DFT results

When V3MnO6F2 (space group Amm2, no. 38) is calculated with PBE+U, the maximum site-projected spin moment is 4.080 Bohr magnetons.
We ran HSE06@PBE on Al3NO3 (space group R-3m, no. 166) (+2% strain along [0001], no Poisson relaxation) and found that its calculated lowest direct band-gap energy E_dir is 5.628 eV.